Relaxed structures from a DFT study of these cases:
- HfCl4 adsorbed on a full inhibitor layer of dichlorodimethylsilane (bound by SiMe2Cl2 + H* → SiC2H6Cl* + HCl; 3.3 per nm²) on amorphous HfO2 with 6.7 OH per nm²
- the reaction HfCl4 → HfCl3* + Cl* at a full inhibitor layer of dichlorodimethylsilane (bound by SiMe2Cl2 + H* → SiC2H6Cl* + HCl; 3.3 per nm²) on amorphous HfO2 with 6.7 OH per nm²
- the reaction O-H* + HfCl4 → O-HfCl3* + HCl at a full inhibitor layer of dichlorodimethylsilane (bound by SiMe2Cl2 + H* → SiC2H6Cl* + HCl; 3.3 per nm²) on amorphous HfO2 with 6.7 OH per nm²
- the reaction O-[C2H6ClSi]* + HfCl4 → O-HfCl3* + [C2H6ClSi]Cl at a full inhibitor layer of dichlorodimethylsilane (bound by SiMe2Cl2 + H* → SiC2H6Cl* + HCl; 3.3 per nm²) on amorphous HfO2 with 6.7 OH per nm²
- HfCl4 adsorbed on a full inhibitor layer of dichlorodimethylsilane (bound by SiMe2Cl2 + H* → SiC2H6Cl* + HCl; 3.3 per nm²), less one molecule per cell, on amorphous HfO2 with 6.7 OH per nm²
- the reaction HfCl4 → HfCl3* + Cl* at a full inhibitor layer of dichlorodimethylsilane (bound by SiMe2Cl2 + H* → SiC2H6Cl* + HCl; 3.3 per nm²), less one molecule per cell, on amorphous HfO2 with 6.7 OH per nm²
- the reaction O-H* + HfCl4 → O-HfCl3* + HCl at a full inhibitor layer of dichlorodimethylsilane (bound by SiMe2Cl2 + H* → SiC2H6Cl* + HCl; 3.3 per nm²), less one molecule per cell, on amorphous HfO2 with 6.7 OH per nm²
- the reaction O-[C2H6ClSi]* + HfCl4 → O-HfCl3* + [C2H6ClSi]Cl at a full inhibitor layer of dichlorodimethylsilane (bound by SiMe2Cl2 + H* → SiC2H6Cl* + HCl; 3.3 per nm²), less one molecule per cell, on amorphous HfO2 with 6.7 OH per nm²

They can include metastable forms and reference structures, such as a clean host or a free molecule. Learned potentials proposed many of the starting structures, and made any amorphous part.

A slab (C8Cl7H33Hf29O63Si4), relaxed in r2SCAN+rVV10 with the first 49 atoms held:
144
Lattice="11.0452 0 0 -0.3012 10.8186 0 0 0 30" pbc="T T F"
H 3.936 6.808 6
O 4.147 7.473 6.655
H 0.503 1.544 7.021
H 2.618 3.776 7.005
O 1.034 0.885 7.479
O 1.971 3.436 7.627
H 6.892 8.544 7.691
O 1.544 9.102 7.87
O 9.528 8.735 8.066
Hf 3.057 7.979 8.209
H 4.377 10.627 8.22
O 2.018 6.307 8.3
O 4.565 9.685 8.312
O 6.901 8.257 8.61
Hf -0.088 9.996 8.559
O 10.165 4.413 8.75
Hf 2.333 1.742 8.914
O 4.261 1.958 8.916
Hf 1.026 4.792 8.981
H 6.879 6.044 8.958
O 9.872 0.572 9.287
O 6.962 5.309 9.578
O 7.571 2.533 9.751
Hf 8.725 8.243 9.782
O 1.72 0.124 9.932
Hf 5.617 9.168 10.042
O 1.548 3.061 10.13
Hf 8.717 4.309 10.109
O 3.958 7.954 10.117
Hf 5.618 2.347 10.356
O 9.403 6.454 10.389
O 10.53 9.066 10.431
O 5.564 0.263 10.567
Hf 8.797 1.012 10.78
O 7.66 9.826 10.836
O 0.983 5.385 10.872
O 5.046 4.194 10.951
O 6.887 7.56 10.973
O 9.74 2.813 11.216
Hf 6.206 5.764 11.69
O 1.466 8.172 11.661
Hf 0.733 10.249 11.7
Hf -0.152 6.857 11.828
Hf 0.517 3.438 11.92
O 7.726 4.499 11.956
O 4.279 2.079 12.061
O 6.846 1.814 12.203
Hf 3.387 7.977 12.179
O 5.192 9.052 12.168
O 9.978 0.196 12.245
O 1.01 1.497 12.359
O 4.175 6.133 12.36
O 10.273 5.033 12.577
O 2.781 10.197 12.595
Hf 5.175 0.32 12.696
Hf 4.045 3.949 12.808
O 9.38 8.115 12.824
Hf 7.355 8.66 12.793
O 2.065 4.103 13.157
O 6.771 6.851 13.468
Hf 7.445 3.208 13.565
O 5.79 4.347 13.601
O 6.689 10.436 13.574
O 0.394 9.897 13.694
O 0.415 6.863 13.878
Hf 10.753 1.068 13.978
O -0.043 3.141 14.202
O 3.044 8.076 14.215
O 8.825 1.767 14.277
Hf 10.276 5.148 14.557
O 4.379 0.062 14.696
O 3.83 2.757 14.69
Hf 2.191 10.061 14.666
O 8.29 4.744 14.808
Hf 10.134 8.59 14.751
O 6.434 1.888 14.876
O 7.871 8.662 14.983
O 1.565 1.167 15.058
Hf 1.89 3.342 15.096
Hf 7.856 0.239 15.213
H 5.143 5.757 15.172
O 9.551 10.516 15.344
O 3.246 5.116 15.39
Hf 7.511 6.584 15.418
Hf 1.972 6.788 15.352
O 9.57 6.812 15.565
O 0.8 5.043 15.775
O 1.024 8.637 15.779
Hf 4.856 1.641 15.934
O 5.6 5.92 16.019
O 6.409 0.08 16.762
H 10.701 2.125 16.925
O 2.412 3.184 17.148
O 3.014 6.904 17.129
Hf 4.066 4.963 17.305
H 0.029 0.473 17.407
Cl 8.011 2.634 17.363
H 9.611 8.892 17.396
Cl 3.069 0.202 17.486
O 4.984 3.014 17.504
O 7.744 6.6 17.488
H 5.404 8.133 17.492
H 10.008 4.591 17.58
C 0.104 1.516 17.713
H 0.013 7.929 17.691
H 2.704 7.346 17.937
Si 1.84 1.992 18.087
H 6.631 5.809 18.142
C 10.099 8.223 18.107
H 8.752 10.47 18.102
Si 6.288 10.276 18.27
Si 9.074 6.714 18.449
C 5.416 8.667 18.444
O 5.911 5.187 18.518
C 10.153 5.202 18.471
H 0.158 5.505 18.503
H 10.54 1.673 18.607
H 4.382 8.823 18.756
C 8.011 10.435 18.898
H 10.302 8.798 19.01
Hf 6.321 3.318 19.078
O 3.212 5.159 19.088
H 5.91 8.039 19.186
H 9.933 4.57 19.33
H 8.407 0.548 19.457
Cl 5.565 0.75 19.624
H 8.25 9.603 19.561
C 2.115 2.044 19.889
Cl 1.919 7.75 19.889
H 3.114 2.333 20.2
H 1.876 1.061 20.303
H 1.404 2.763 20.305
Cl 8.3 6.936 20.381
Cl 8.235 3.14 20.538
Si 2.977 5.97 20.471
H 5.389 6.464 20.734
Cl 5.017 3.473 21.087
H 0.838 4.918 21.13
C 4.487 6.642 21.319
H 4.386 7.714 21.498
C 1.784 5.149 21.622
H 2.206 4.232 22.035
H 4.624 6.145 22.281
H 1.569 5.827 22.451

A slab (C8Cl8H34Hf29O63Si4), relaxed in r2SCAN+rVV10 with the first 49 atoms held:
146
Lattice="11.0452 0 0 -0.3012 10.8186 0 0 0 30" pbc="T T F"
H 3.936 6.808 6
O 4.147 7.473 6.655
H 0.503 1.544 7.021
H 2.618 3.776 7.005
O 1.034 0.885 7.479
O 1.971 3.436 7.627
H 6.892 8.544 7.691
O 1.544 9.102 7.87
O 9.528 8.735 8.066
Hf 3.057 7.979 8.209
H 4.377 10.627 8.22
O 2.018 6.307 8.3
O 4.565 9.685 8.312
O 6.901 8.257 8.61
Hf -0.088 9.996 8.559
O 10.165 4.413 8.75
Hf 2.333 1.742 8.914
O 4.261 1.958 8.916
Hf 1.026 4.792 8.981
H 6.879 6.044 8.958
O 9.872 0.572 9.287
O 6.962 5.309 9.578
O 7.571 2.533 9.751
Hf 8.725 8.243 9.782
O 1.72 0.124 9.932
Hf 5.617 9.168 10.042
O 1.548 3.061 10.13
Hf 8.717 4.309 10.109
O 3.958 7.954 10.117
Hf 5.618 2.347 10.356
O 9.403 6.454 10.389
O 10.53 9.066 10.431
O 5.564 0.263 10.567
Hf 8.797 1.012 10.78
O 7.66 9.826 10.836
O 0.983 5.385 10.872
O 5.046 4.194 10.951
O 6.887 7.56 10.973
O 9.74 2.813 11.216
Hf 6.206 5.764 11.69
O 1.466 8.172 11.661
Hf 0.733 10.249 11.7
Hf -0.152 6.857 11.828
Hf 0.517 3.438 11.92
O 7.726 4.499 11.956
O 4.279 2.079 12.061
O 6.846 1.814 12.203
Hf 3.387 7.977 12.179
O 5.192 9.052 12.168
O 10.023 0.179 12.226
O 1.026 1.494 12.362
O 4.201 6.12 12.409
O 2.797 10.158 12.544
Hf 5.16 0.296 12.632
O 10.315 5.064 12.613
O 9.376 8.127 12.687
Hf 7.318 8.77 12.791
Hf 4.108 3.946 12.907
O 2.121 4.06 13.127
O 6.706 6.963 13.482
Hf 7.506 3.02 13.574
O 6.538 10.489 13.605
O 0.421 9.89 13.749
O 5.944 4.452 13.788
Hf 10.83 1.04 13.988
O 0.304 6.977 14.033
O 8.878 1.554 14.213
O -0.045 3.136 14.15
O 2.957 8.109 14.284
O 4.377 0.323 14.481
Hf 10.172 5.124 14.576
Hf 9.989 8.531 14.622
O 8.114 9.164 14.71
Hf 2.306 10.208 14.699
O 3.837 2.922 14.769
O 8.392 4.254 14.942
O 1.587 1.293 15.039
O 6.499 1.91 14.957
O 8.945 6.699 15.024
Hf 1.874 3.436 15.09
Hf 7.113 5.837 15.169
H 4.712 6.829 15.205
Hf 7.836 0.254 15.343
O 3.102 5.36 15.269
Hf 1.805 6.901 15.499
O 0.697 5.061 15.762
O 9.991 10.442 15.781
O 5.259 6.512 15.944
Hf 4.82 1.612 15.984
O 1.261 8.986 16.066
O 6.125 0.045 16.675
O 3.352 0.225 16.657
H 7.089 8.132 16.768
O 5.287 3.442 17.033
H 9.589 3.784 17.061
Hf 4.086 5.156 17.104
H 1.455 1.026 17.237
O 2.567 3.609 17.207
O 7.275 5.619 17.208
Cl 10.388 7.519 17.24
H 8.312 9.343 17.195
Cl 8.555 1.511 17.341
H 3.977 8.635 17.333
H -0.027 2.038 17.418
O 2.555 6.629 17.409
C 7.438 8.81 17.546
Hf -0.004 9.887 17.457
H 2.943 10.617 17.523
H 5.962 3.404 17.745
C 0.817 1.584 17.938
H 10.556 5.015 17.915
C 9.724 4.321 17.999
Si 6.002 9.861 17.973
H 2.41 7.094 18.246
C 4.628 8.67 18.205
H 5.104 7.694 18.3
H 7.757 8.215 18.394
Si 8.158 5.169 18.486
Si 2.023 2.852 18.562
H 0.449 1.051 18.822
H 9.955 3.572 18.754
O 4.395 5.449 19.037
H 4.03 8.847 19.09
Cl 1.772 9.69 19.084
Cl 3.671 1.878 19.35
Cl 9.644 9.936 19.399
Cl 7.048 3.709 19.544
H 0.867 4.8 19.571
H 9.368 7.048 19.579
Cl 6.523 0.095 19.724
C 8.533 6.395 19.827
C 1.281 3.856 19.917
H 7.692 7.021 20.106
H 0.472 3.27 20.362
Si 4.274 5.88 20.606
H 5.721 7.953 20.581
H 1.996 4.075 20.702
H 8.816 5.816 20.712
Cl 2.417 6.854 20.77
C 5.466 7.142 21.26
H 3.758 3.577 21.519
H 6.381 6.661 21.605
C 4.321 4.462 21.801
H 5.363 4.155 21.919
H 4.988 7.595 22.132
H 3.963 4.811 22.773

A slab (C8Cl8H34Hf29O63Si4), relaxed in r2SCAN+rVV10 with the first 49 atoms held:
146
Lattice="11.0452 0 0 -0.3012 10.8186 0 0 0 30" pbc="T T F"
H 3.936 6.808 6
O 4.147 7.473 6.655
H 0.503 1.544 7.021
H 2.618 3.776 7.005
O 1.034 0.885 7.479
O 1.971 3.436 7.627
H 6.892 8.544 7.691
O 1.544 9.102 7.87
O 9.528 8.735 8.066
Hf 3.057 7.979 8.209
H 4.377 10.627 8.22
O 2.018 6.307 8.3
O 4.565 9.685 8.312
O 6.901 8.257 8.61
Hf -0.088 9.996 8.559
O 10.165 4.413 8.75
Hf 2.333 1.742 8.914
O 4.261 1.958 8.916
Hf 1.026 4.792 8.981
H 6.879 6.044 8.958
O 9.872 0.572 9.287
O 6.962 5.309 9.578
O 7.571 2.533 9.751
Hf 8.725 8.243 9.782
O 1.72 0.124 9.932
Hf 5.617 9.168 10.042
O 1.548 3.061 10.13
Hf 8.717 4.309 10.109
O 3.958 7.954 10.117
Hf 5.618 2.347 10.356
O 9.403 6.454 10.389
O 10.53 9.066 10.431
O 5.564 0.263 10.567
Hf 8.797 1.012 10.78
O 7.66 9.826 10.836
O 0.983 5.385 10.872
O 5.046 4.194 10.951
O 6.887 7.56 10.973
O 9.74 2.813 11.216
Hf 6.206 5.764 11.69
O 1.466 8.172 11.661
Hf 0.733 10.249 11.7
Hf -0.152 6.857 11.828
Hf 0.517 3.438 11.92
O 7.726 4.499 11.956
O 4.279 2.079 12.061
O 6.846 1.814 12.203
Hf 3.387 7.977 12.179
O 5.192 9.052 12.168
O 9.971 0.184 12.258
O 1.008 1.492 12.344
O 4.176 6.126 12.353
Hf 5.172 0.302 12.649
O 10.264 5.051 12.577
O 2.789 10.186 12.58
Hf 7.373 8.687 12.749
Hf 4.042 3.943 12.809
O 9.397 8.105 12.79
O 2.076 4.089 13.171
O 6.741 6.88 13.472
O 6.719 10.465 13.471
Hf 7.433 3.168 13.59
O 5.773 4.335 13.652
O 0.44 9.895 13.728
O 0.391 6.876 13.907
Hf 10.77 1.066 13.986
O -0.058 3.157 14.123
O 8.836 1.768 14.311
O 2.998 8.067 14.255
Hf 10.217 5.144 14.555
O 4.205 10.79 14.569
Hf 10.13 8.601 14.731
O 3.797 2.737 14.767
O 8.247 4.728 14.844
Hf 2.241 10.071 14.765
O 6.445 1.857 14.898
O 7.897 8.741 14.853
Hf 7.879 0.177 15.138
O 1.545 1.199 15.051
Hf 1.835 3.316 15.092
H 5.551 5.077 15.24
O 3.217 5.156 15.398
Hf 7.452 6.655 15.374
Hf 1.889 6.808 15.395
O 9.584 10.518 15.351
O 9.489 6.827 15.57
O 0.744 5.058 15.76
Hf 4.793 1.474 15.894
O 0.976 8.613 15.871
O 5.729 5.548 16.098
O 3.37 0.01 16.698
O 6.668 0.265 16.856
Cl 10.499 2.6 17.194
O 2.341 3.401 17.167
Hf 3.991 4.883 17.221
O 7.343 7.512 17.223
O 5.053 3.018 17.338
H 2.732 0.161 17.403
O 2.758 6.622 17.367
H 7.586 4.378 17.621
H 9.518 0.153 17.988
H 5.723 2.888 18.029
H 9.147 5.107 17.955
H 8.693 9.279 18.037
H 2.563 7.192 18.12
Si 1.164 3.234 18.3
C 8.132 4.992 18.34
H 0.236 5.485 18.283
Si 7.117 0.03 18.413
C 8.567 10.258 18.501
Si 7.406 6.669 18.575
H 5.282 8.998 18.854
H 1.023 0.88 18.959
Cl 5.342 6.437 19.024
C 0.555 4.801 19.072
H 4.546 10.559 19.201
Cl 7.261 1.929 19.321
O 3.575 4.346 19.302
H 8.2 4.447 19.282
Cl 0.838 8.684 19.295
C 5.463 9.974 19.305
C 1.479 1.772 19.394
H 2.546 1.587 19.52
H 8.903 10.205 19.539
H 10.744 4.575 19.711
H 1.318 5.292 19.671
H 9.144 7.69 19.95
C 8.086 7.464 20.097
H 1.042 1.912 20.387
H 7.567 8.38 20.374
H 5.655 9.85 20.371
H 7.993 6.754 20.923
Hf 3.889 3.967 21.097
Si 1.266 8.476 21.32
Cl 4.448 1.71 21.375
Cl 3.162 7.66 21.395
H -0.043 6.394 21.518
H 2.046 10.79 21.663
H 0.31 10.62 21.978
Cl 5.686 5.083 22.119
C 0.065 7.312 22.094
C 1.286 10.143 22.1
H 10.132 7.788 22.186
Cl 1.903 4.229 22.313
H 0.416 7.042 23.093
H 1.49 10.05 23.17

A slab (C6Cl6H28Hf29O63Si3), relaxed in r2SCAN+rVV10 with the first 49 atoms held:
135
Lattice="11.0452 0 0 -0.3012 10.8186 0 0 0 30" pbc="T T F"
H 3.936 6.808 6
O 4.147 7.473 6.655
H 0.503 1.544 7.021
H 2.618 3.776 7.005
O 1.034 0.885 7.479
O 1.971 3.436 7.627
H 6.892 8.544 7.691
O 1.544 9.102 7.87
O 9.528 8.735 8.066
Hf 3.057 7.979 8.209
H 4.377 10.627 8.22
O 2.018 6.307 8.3
O 4.565 9.685 8.312
O 6.901 8.257 8.61
Hf -0.088 9.996 8.559
O 10.165 4.413 8.75
Hf 2.333 1.742 8.914
O 4.261 1.958 8.916
Hf 1.026 4.792 8.981
H 6.879 6.044 8.958
O 9.872 0.572 9.287
O 6.962 5.309 9.578
O 7.571 2.533 9.751
Hf 8.725 8.243 9.782
O 1.72 0.124 9.932
Hf 5.617 9.168 10.042
O 1.548 3.061 10.13
Hf 8.717 4.309 10.109
O 3.958 7.954 10.117
Hf 5.618 2.347 10.356
O 9.403 6.454 10.389
O 10.53 9.066 10.431
O 5.564 0.263 10.567
Hf 8.797 1.012 10.78
O 7.66 9.826 10.836
O 0.983 5.385 10.872
O 5.046 4.194 10.951
O 6.887 7.56 10.973
O 9.74 2.813 11.216
Hf 6.206 5.764 11.69
O 1.466 8.172 11.661
Hf 0.733 10.249 11.7
Hf -0.152 6.857 11.828
Hf 0.517 3.438 11.92
O 7.726 4.499 11.956
O 4.279 2.079 12.061
O 6.846 1.814 12.203
Hf 3.387 7.977 12.179
O 5.192 9.052 12.168
O 9.982 0.19 12.254
O 1.012 1.498 12.35
O 4.174 6.124 12.356
Hf 5.184 0.305 12.638
O 10.271 5.05 12.588
O 2.789 10.191 12.573
Hf 4.036 3.937 12.807
O 9.388 8.112 12.801
Hf 7.364 8.671 12.764
O 2.071 4.088 13.179
O 6.743 6.868 13.482
O 6.726 10.462 13.474
Hf 7.442 3.175 13.59
O 5.772 4.33 13.641
O 0.443 9.897 13.727
O 0.387 6.883 13.904
Hf 10.78 1.068 13.988
O -0.048 3.163 14.15
O 2.994 8.076 14.229
O 8.844 1.771 14.297
O 4.516 0.006 14.542
Hf 10.231 5.157 14.572
Hf 10.129 8.602 14.735
Hf 2.258 10.088 14.743
O 3.8 2.742 14.757
O 6.463 1.884 14.928
O 8.258 4.732 14.852
O 7.872 8.728 14.899
Hf 7.883 0.185 15.137
O 1.569 1.189 15.053
Hf 1.838 3.328 15.117
H 5.556 5.057 15.182
O 9.581 10.514 15.338
O 3.17 5.117 15.413
Hf 7.451 6.65 15.414
Hf 1.903 6.84 15.383
O 9.489 6.837 15.578
O 0.744 5.073 15.807
Hf 4.797 1.49 15.893
O 0.975 8.617 15.871
O 5.729 5.515 16.051
O 3.152 10.765 16.663
O 6.688 0.261 16.853
O 3.135 6.916 17.116
Cl 10.547 2.404 17.16
O 2.367 3.265 17.219
Hf 4.017 4.917 17.186
H 2.865 0.055 17.415
O 4.983 3.003 17.399
O 7.304 7.289 17.351
H 8.796 4.568 17.533
H 3.033 7.539 17.84
H 9.579 0.011 17.922
H 5.799 2.996 17.927
H 10.024 5.74 18.036
H 8.614 9.187 18.026
H 1.331 0.142 18.283
Si 1.278 2.645 18.269
C 9.09 5.254 18.331
Si 7.173 0.06 18.403
C 8.584 10.186 18.466
Si 7.76 6.484 18.661
C 1.633 0.951 18.954
H 5.433 8.999 18.974
O 3.288 5.141 19.101
Cl 7.371 1.977 19.246
H 9.268 4.651 19.221
Cl 6.098 5.258 19.191
H 4.593 10.537 19.187
H 2.675 0.832 19.263
C 5.543 10.021 19.343
H 0.606 4.736 19.413
H 8.929 10.127 19.501
C 0.77 3.698 19.693
H 1.026 0.834 19.856
H 10.878 3.306 20.097
C 8.067 7.438 20.215
H 9.05 7.91 20.191
Cl 0.88 7.247 20.31
H 7.31 8.197 20.406
H 5.736 9.989 20.415
H 1.51 3.601 20.492
Hf 2.792 5.929 20.711
H 8.057 6.736 21.053
Cl 4.375 7.529 21.295
Cl 2.809 4.437 22.523

A slab (C6Cl7H29Hf29O63Si3), relaxed in r2SCAN+rVV10 with the first 49 atoms held:
137
Lattice="11.0452 0 0 -0.3012 10.8186 0 0 0 30" pbc="T T F"
H 3.936 6.808 6
O 4.147 7.473 6.655
H 0.503 1.544 7.021
H 2.618 3.776 7.005
O 1.034 0.885 7.479
O 1.971 3.436 7.627
H 6.892 8.544 7.691
O 1.544 9.102 7.87
O 9.528 8.735 8.066
Hf 3.057 7.979 8.209
H 4.377 10.627 8.22
O 2.018 6.307 8.3
O 4.565 9.685 8.312
O 6.901 8.257 8.61
Hf -0.088 9.996 8.559
O 10.165 4.413 8.75
Hf 2.333 1.742 8.914
O 4.261 1.958 8.916
Hf 1.026 4.792 8.981
H 6.879 6.044 8.958
O 9.872 0.572 9.287
O 6.962 5.309 9.578
O 7.571 2.533 9.751
Hf 8.725 8.243 9.782
O 1.72 0.124 9.932
Hf 5.617 9.168 10.042
O 1.548 3.061 10.13
Hf 8.717 4.309 10.109
O 3.958 7.954 10.117
Hf 5.618 2.347 10.356
O 9.403 6.454 10.389
O 10.53 9.066 10.431
O 5.564 0.263 10.567
Hf 8.797 1.012 10.78
O 7.66 9.826 10.836
O 0.983 5.385 10.872
O 5.046 4.194 10.951
O 6.887 7.56 10.973
O 9.74 2.813 11.216
Hf 6.206 5.764 11.69
O 1.466 8.172 11.661
Hf 0.733 10.249 11.7
Hf -0.152 6.857 11.828
Hf 0.517 3.438 11.92
O 7.726 4.499 11.956
O 4.279 2.079 12.061
O 6.846 1.814 12.203
Hf 3.387 7.977 12.179
O 5.192 9.052 12.168
O 9.962 0.183 12.261
O 0.994 1.49 12.343
O 4.173 6.122 12.351
Hf 5.183 0.307 12.646
O 10.275 5.041 12.577
O 2.784 10.188 12.568
Hf 4.041 3.955 12.811
O 9.398 8.113 12.816
Hf 7.37 8.665 12.766
O 2.071 4.013 13.147
O 6.759 6.866 13.466
O 6.725 10.451 13.494
Hf 7.459 3.158 13.588
O 5.793 4.334 13.629
O 0.438 9.91 13.729
O 0.419 6.858 13.895
Hf 10.765 1.065 13.979
O -0.067 3.153 14.181
O 8.841 1.763 14.325
O 2.996 8.098 14.255
O 4.485 0.028 14.546
Hf 10.249 5.149 14.557
Hf 10.145 8.62 14.749
O 3.853 2.798 14.834
O 8.286 4.721 14.842
Hf 2.25 10.086 14.756
O 6.466 1.863 14.909
O 7.875 8.719 14.931
O 1.545 1.231 15.048
H 5.654 5.063 14.972
Hf 1.854 3.327 15.091
Hf 7.862 0.175 15.165
O 3.186 5.201 15.164
Hf 7.509 6.637 15.415
Hf 1.891 6.831 15.391
O 9.577 10.524 15.361
O 9.541 6.832 15.556
O 0.746 5.026 15.813
Hf 4.825 1.463 15.937
O 5.754 5.512 15.886
O 0.967 8.637 15.862
O 3.381 0 16.673
O 6.545 0.202 16.814
Hf 4.107 4.872 16.919
H 10.609 2.236 17.204
O 2.489 3.432 17.152
O 2.969 6.613 17.214
H 0.572 0.798 17.419
O 5.135 3.031 17.358
O 7.466 7 17.379
H 2.858 0.073 17.479
H 8.87 4.19 17.733
H 8.46 9.184 17.786
C 0.253 1.727 17.89
H 10.721 6.58 17.879
H 9.245 0.037 18.133
H 2.853 7.033 18.092
H 5.585 2.763 18.177
Si 1.613 2.865 18.433
H 5.383 8.369 18.373
C 8.296 10.035 18.449
Si 6.524 10.519 18.368
H 7.302 4.222 18.519
H 10.201 8.145 18.496
C 8.328 4.582 18.601
Si 8.372 6.442 18.604
C 10.122 7.069 18.649
H 4.256 9.697 18.72
H 10.726 1.488 18.792
H 0.018 4.59 18.776
C 5.258 9.312 18.912
O 4.491 5.272 19.01
H 5.176 4.624 19.258
C 0.859 4.242 19.376
H 8.757 4.149 19.506
H 1.513 5.096 19.542
H 8.585 9.739 19.458
Cl 6.638 1.391 19.585
Cl 2.925 1.752 19.588
H 10.569 6.843 19.619
H 5.346 9.112 19.981
Cl 2.626 7.482 20.075
H 0.481 3.911 20.344
Cl 7.482 7.1 20.363
Hf 4.161 5.883 21.094
Cl 5.828 4.177 21.377
Cl 2.541 4.761 22.295
Cl 4.995 7.445 22.593

A slab (C6Cl7H29Hf29O63Si3), relaxed in r2SCAN+rVV10 with the first 49 atoms held:
137
Lattice="11.0452 0 0 -0.3012 10.8186 0 0 0 30" pbc="T T F"
H 3.936 6.808 6
O 4.147 7.473 6.655
H 0.503 1.544 7.021
H 2.618 3.776 7.005
O 1.034 0.885 7.479
O 1.971 3.436 7.627
H 6.892 8.544 7.691
O 1.544 9.102 7.87
O 9.528 8.735 8.066
Hf 3.057 7.979 8.209
H 4.377 10.627 8.22
O 2.018 6.307 8.3
O 4.565 9.685 8.312
O 6.901 8.257 8.61
Hf -0.088 9.996 8.559
O 10.165 4.413 8.75
Hf 2.333 1.742 8.914
O 4.261 1.958 8.916
Hf 1.026 4.792 8.981
H 6.879 6.044 8.958
O 9.872 0.572 9.287
O 6.962 5.309 9.578
O 7.571 2.533 9.751
Hf 8.725 8.243 9.782
O 1.72 0.124 9.932
Hf 5.617 9.168 10.042
O 1.548 3.061 10.13
Hf 8.717 4.309 10.109
O 3.958 7.954 10.117
Hf 5.618 2.347 10.356
O 9.403 6.454 10.389
O 10.53 9.066 10.431
O 5.564 0.263 10.567
Hf 8.797 1.012 10.78
O 7.66 9.826 10.836
O 0.983 5.385 10.872
O 5.046 4.194 10.951
O 6.887 7.56 10.973
O 9.74 2.813 11.216
Hf 6.206 5.764 11.69
O 1.466 8.172 11.661
Hf 0.733 10.249 11.7
Hf -0.152 6.857 11.828
Hf 0.517 3.438 11.92
O 7.726 4.499 11.956
O 4.279 2.079 12.061
O 6.846 1.814 12.203
Hf 3.387 7.977 12.179
O 5.192 9.052 12.168
O 9.962 0.191 12.262
O 0.996 1.496 12.345
O 4.174 6.129 12.352
O 10.268 5.043 12.568
O 2.782 10.188 12.572
Hf 5.184 0.312 12.651
Hf 4.028 3.944 12.805
O 9.39 8.114 12.823
Hf 7.37 8.668 12.763
O 2.059 4.082 13.174
O 6.773 6.859 13.465
O 6.735 10.452 13.483
Hf 7.43 3.169 13.581
O 5.771 4.343 13.626
O 0.432 9.906 13.729
O 0.396 6.862 13.901
Hf 10.762 1.071 13.983
O -0.065 3.157 14.173
O 8.83 1.783 14.342
O 2.985 8.082 14.264
Hf 10.241 5.147 14.542
O 4.498 0.004 14.55
O 3.803 2.757 14.73
O 8.259 4.759 14.791
Hf 10.142 8.619 14.757
Hf 2.25 10.08 14.758
O 6.426 1.854 14.859
O 1.54 1.218 15.041
H 5.558 5.164 15.039
O 7.848 8.704 14.953
Hf 1.866 3.325 15.118
Hf 7.847 0.197 15.158
O 3.226 5.201 15.34
Hf 7.5 6.641 15.39
Hf 1.871 6.811 15.408
O 9.556 10.519 15.351
O 9.535 6.833 15.591
O 0.751 5.025 15.777
Hf 4.78 1.501 15.902
O 5.725 5.625 15.915
O 0.952 8.629 15.869
O 3.378 0.011 16.661
H 10.49 2.509 16.748
O 6.577 0.305 16.83
H 8.551 4.131 17.101
Hf 4.107 5.014 17.125
H 0.271 0.994 17.158
O 5.154 3.136 17.212
O 2.454 3.375 17.201
H 10.178 4.849 17.291
O 2.62 6.551 17.368
H 2.836 0.12 17.454
C -0.047 1.961 17.546
O 7.5 6.894 17.485
C 9.237 4.621 17.794
H 5.867 3.066 17.87
H 5.997 6.743 17.983
H 8.929 10.433 18.012
H 2.592 7.117 18.154
H 10.253 1.787 18.327
Si 1.385 2.846 18.345
H 7.95 8.984 18.308
Si 6.906 0.198 18.442
O 5.121 6.44 18.358
Si 8.518 6.154 18.508
H 9.45 3.915 18.589
C 8.13 10.009 18.63
H 10.38 7.747 18.65
H 4.517 9.829 19.041
H 4.686 0.776 19.104
Cl 7.486 2.113 19.088
H 0.756 5.11 19.07
C 5.03 10.744 19.338
C 9.751 7.216 19.371
Cl 2.211 1.29 19.465
C 0.857 4.14 19.559
Cl 4.045 4.249 19.73
H 8.476 10.002 19.663
H -0.103 3.861 19.997
H 10.395 6.583 19.985
H 9.276 7.942 20.027
Cl 7.368 5.27 20.117
H 1.572 4.243 20.37
Cl 2.882 7.635 20.383
H 5.17 10.736 20.418
Hf 4.958 6.486 20.45
Cl 6.394 8.313 20.872
Cl 4.981 5.6 22.625
